Relaxed structures from a DFT study of tricarbonyl(1,3-cyclohexadiene)ruthenium adsorbed on bare α-MoO3(010)

They can include metastable forms and reference structures, such as a clean host or a free molecule. Learned potentials proposed many of the starting structures, and made any amorphous part.

A slab (C9H8Mo18O57Ru), relaxed in r2SCAN+rVV10 with the first 27 atoms held:
93
Lattice="11.0355 0 0 0 11.7096 0 0 0 27" pbc="T T F"
O 2.753 3.767 5
O 6.432 3.767 5
O 10.111 3.767 5
O 2.753 7.671 5
O 6.432 7.671 5
O 10.111 7.671 5
O 2.753 11.574 5
O 6.432 11.574 5
O 10.111 11.574 5
Mo 2.754 3.602 6.657
Mo 6.432 3.602 6.657
Mo 10.111 3.602 6.657
Mo 2.754 7.505 6.657
Mo 6.432 7.505 6.657
Mo 10.111 7.505 6.657
Mo 2.754 11.409 6.657
Mo 6.432 11.409 6.657
Mo 10.111 11.409 6.657
O 2.754 1.868 6.876
O 6.432 1.868 6.876
O 10.111 1.868 6.876
O 2.754 5.771 6.876
O 6.432 5.771 6.876
O 10.111 5.771 6.876
O 2.754 9.674 6.876
O 6.432 9.674 6.876
O 10.111 9.674 6.876
O 0.915 3.9 7.19
O 4.593 3.899 7.192
O 8.271 3.898 7.191
O 0.913 7.805 7.203
O 4.592 7.802 7.191
O 8.273 7.803 7.197
O 0.914 11.7 7.199
O 4.593 11.704 7.196
O 8.273 11.7 7.196
O 2.756 3.903 9.021
O 6.429 3.898 9.026
O 10.112 3.897 9.024
O 2.755 7.806 9.018
O 6.427 7.807 9.014
O 10.111 7.809 9.043
O 2.755 11.706 9.027
O 6.429 11.706 9.026
O 10.115 11.704 9.051
O 0.921 2.029 9.317
O 4.589 2.025 9.344
O 8.272 2.02 9.329
O 0.915 5.923 9.328
O 4.593 5.928 9.341
O 8.271 5.919 9.332
O 0.923 9.83 9.398
O 4.588 9.829 9.356
O 8.268 9.829 9.389
Mo 0.917 0.295 9.569
Mo 4.595 0.287 9.56
Mo 8.268 0.282 9.579
Mo 0.915 4.186 9.557
Mo 4.593 4.19 9.563
Mo 8.272 4.181 9.562
Mo 0.915 8.083 9.564
Mo 4.593 8.087 9.562
Mo 8.264 8.082 9.573
O 4.601 0.128 11.225
O 0.934 0.187 11.236
O 8.237 0.165 11.241
O 0.921 4.027 11.218
O 4.587 4.029 11.224
O 8.273 4.025 11.222
O 0.948 7.872 11.222
O 4.593 7.918 11.223
O 8.214 7.877 11.225
H 2.774 9.905 12.129
O 10.036 9.781 12.411
C 2.892 9.812 13.202
C 10.843 9.967 13.201
H 2.122 7.818 13.341
H 3.405 0.197 13.55
C 2.554 8.628 13.917
C 3.238 10.935 13.998
Ru 1.181 10.327 14.482
H 4.27 7.715 14.771
C 0.474 0.354 14.864
O 0.073 1.396 15.116
C 3.365 8.222 15.125
C 3.195 10.721 15.408
H 2.808 7.483 15.703
C 0.444 9.396 15.969
C 3.731 9.435 15.995
H 3.293 11.601 16.035
H 4.82 9.524 16.089
O 0.07 8.801 16.872
H 3.347 9.314 17.009

A slab (C9H8Mo18O57Ru), relaxed in r2SCAN+rVV10 with the first 27 atoms held:
93
Lattice="11.0355 0 0 0 11.7096 0 0 0 27" pbc="T T F"
O 2.753 3.767 5
O 6.432 3.767 5
O 10.111 3.767 5
O 2.753 7.671 5
O 6.432 7.671 5
O 10.111 7.671 5
O 2.753 11.574 5
O 6.432 11.574 5
O 10.111 11.574 5
Mo 2.754 3.602 6.657
Mo 6.432 3.602 6.657
Mo 10.111 3.602 6.657
Mo 2.754 7.505 6.657
Mo 6.432 7.505 6.657
Mo 10.111 7.505 6.657
Mo 2.754 11.409 6.657
Mo 6.432 11.409 6.657
Mo 10.111 11.409 6.657
O 2.754 1.868 6.876
O 6.432 1.868 6.876
O 10.111 1.868 6.876
O 2.754 5.771 6.876
O 6.432 5.771 6.876
O 10.111 5.771 6.876
O 2.754 9.674 6.876
O 6.432 9.674 6.876
O 10.111 9.674 6.876
O 0.914 -0.001 7.202
O 0.913 3.893 7.203
O 4.592 3.897 7.193
O 8.274 3.893 7.194
O 0.915 7.802 7.19
O 4.593 7.802 7.192
O 8.271 7.803 7.19
O 4.592 11.707 7.194
O 8.273 11.707 7.195
O 2.756 0.002 9.023
O 6.431 0.001 9.018
O 10.111 0.004 9.034
O 2.755 3.902 9.021
O 6.429 3.901 9.02
O 2.756 7.804 9.022
O 6.431 7.804 9.026
O 10.111 7.803 9.023
O 10.112 3.896 9.061
O 0.912 5.929 9.322
O 4.594 5.929 9.343
O 8.275 5.929 9.321
O 0.912 9.825 9.322
O 4.594 9.831 9.341
O 8.272 9.828 9.335
O 0.923 2.021 9.408
O 4.59 2.024 9.356
O 8.268 2.026 9.385
Mo 0.915 0.272 9.567
Mo 4.595 0.282 9.559
Mo 8.268 0.282 9.573
Mo 0.918 4.195 9.568
Mo 4.594 4.191 9.562
Mo 8.264 4.194 9.577
Mo 0.916 8.088 9.557
Mo 4.593 8.092 9.563
Mo 8.272 8.089 9.56
O 0.925 0.045 11.223
O 4.603 0.113 11.223
O 8.241 0.083 11.227
O 4.59 4.033 11.224
O 0.972 4.079 11.234
O 8.205 4.086 11.237
O 0.924 7.934 11.218
O 4.586 7.934 11.224
O 8.272 7.929 11.22
H 2.8 2.132 12.148
O 10.038 2.174 12.373
C 10.84 1.967 13.164
C 2.892 2.173 13.226
H 2.079 4.143 13.434
H 3.437 0.075 13.495
C 3.244 1.023 13.979
C 2.514 3.318 13.985
Ru 1.165 1.57 14.445
C 0.488 11.509 14.717
H 4.192 4.227 14.917
O 0.105 10.446 14.898
C 3.29 3.685 15.227
C 3.168 1.174 15.396
H 2.705 4.385 15.826
H 3.271 0.269 15.986
C 0.384 2.404 15.966
C 3.665 2.442 16.05
H 4.753 2.371 16.162
O 11.019 2.942 16.895
H 3.259 2.511 17.061
